Calculated properties

BEEF-vdW predicts that ordered SnSe1.25Te0.75 (space group P3m1) has a formation energy of -0.08 eV atom⁻¹.
hybrid DFT (HSE06) predicts that Sc2Se3 (scandium(III) selenide) (space group R-3c) has a formation energy of -1.92 eV atom⁻¹.
SG4 predicts that Rb2HgBi (space group Cmcm) has a formation energy of -0.21 eV atom⁻¹.
PET-OMat-S (machine-learned potential) gives Ti2Nb4NiRu5 (space group I4/mmm) a formation energy of -0.34 eV atom⁻¹.
DFT-PBEsol gives NbRu2Pt (space group P4/mmm) a formation energy of -0.41 eV atom⁻¹.
DFT-PBEsol gives SrPdAuAg (space group I-4m2) a formation energy of -0.31 eV atom⁻¹.
DFT (r2SCAN) predicts that MgZnIn2F6 (space group Fm-3m) has a formation energy of -2.59 eV atom⁻¹.
DFT (LDA) gives Ti6Al2C (space group Fm-3m) (remark: doubtful) a formation energy of -0.44 eV atom⁻¹.
r2SCAN+SOC gives Ta5Ru (space group Cmmm) (remark: doubtful: it includes the strain energy of another functional's geometry) a formation energy of -0.20 eV atom⁻¹.
PET-OMat-S (machine-learned potential) predicts that Ru5Ni (space group P-6m2) has a formation energy of 0.05 eV atom⁻¹.
hybrid DFT (HSE06) gives K2CaCdSb2 (space group P-4m2) a formation energy of -0.73 eV atom⁻¹.
DFT-PBEsol gives Ba2Pd3Ga (space group Pmm2) a formation energy of -0.53 eV atom⁻¹.
DFT (r2SCAN) gives HfPb2GeO8 (space group Cmm2) a formation energy of -1.82 eV atom⁻¹.
DFT-PBEsol gives Ga2AlB2Sb5 (space group R3m) a formation energy of 0.23 eV atom⁻¹.
hybrid DFT (HSE06) gives RbAuSe (space group Cmcm) a formation energy of -0.83 eV atom⁻¹.
DFT (r2SCAN) predicts that Zr2Cu4Si3Ge (space group Amm2) has a formation energy of -0.46 eV atom⁻¹.